Simulation summary

1. tetragonal NiAuIn4 (P4/mmm): rSCAN (remark: doubtful: it includes the strain energy of another functional's geometry) ΔE_mix vs. Fm-3m AuIn2 and Fm-3m NiIn2 1.755 meV/atom
2. cubic NiAu3In8 (Pm-3m): DFT (r2SCAN) (remark: doubtful) ΔE_mix vs. Fm-3m AuIn2 and Fm-3m NiIn2 -1.129 meV/atom
3. cubic Ni3AuIn8 (Pm-3m): OFR2 (remark: doubtful) ΔE_mix vs. Fm-3m AuIn2 and Fm-3m NiIn2 6.129 meV/atom